At the r2SCAN level, the (103) DyIr2Si2 surface in I4/mmm, tetragonal shows an electron work function of 4.36 eV.
According to r2SCAN, the (111) Mn3Al2B2 surface in Cmmm, orthorhombic has an electron work function of 4.67 eV.
According to r2SCAN, the (201) ScHf5N4 surface in C2/m, monoclinic has an electron work function of 3.99 eV.
At the r2SCAN level, the (10-10) Hf2PdAl3 surface in P63/mmc, hexagonal shows an electron work function of 3.89 eV.
According to PBEsol, the (013) Tb2Ni2Zn surface in Immm, orthorhombic (treated as non-magnetic) has an electron work function of 3.29 eV.
At the r2SCAN level, the (110) BaBi3 surface in Pm-3m, cubic shows an electron work function of 3.70 eV.
According to r²SCAN+rVV10, the (021) surface of Ca3Ni3Zn in Cmcm (no spin) has an electron work function of 2.89 eV.
At the r2SCAN level, the (01-12) surface of Nb2C in P-3m1 shows an electron work function of 3.63 eV.
According to r2SCAN, the (0001) Ca3Ag2Al7 surface in R-3m, rhombohedral has an electron work function of 2.93 eV.
At the r2SCAN level, the (221) Mo2IrB2 surface in Pnnm, orthorhombic shows an electron work function of 4.94 eV.
According to r2SCAN, the (10-14) surface of AgGaAl2 in R-3m has an electron work function of 4.18 eV.
According to r2SCAN, the (001) surface of Zr2BN in I41/amd has an electron work function of 3.84 eV.
At the r2SCAN level, the (102) LaPdSb2 surface in P4/nmm, tetragonal shows an electron work function of 3.92 eV.
At the r²SCAN+rVV10 level, the (001) Y2Zn5Si surface in P21/m, monoclinic shows an electron work function of 3.89 eV.
At the r2SCAN level, the (110) Sc2TiPt3 surface in Immm, orthorhombic shows an electron work function of 3.80 eV.
According to r²SCAN+rVV10, the (110) surface of ScTiO in P4/nmm has an electron work function of 3.05 eV.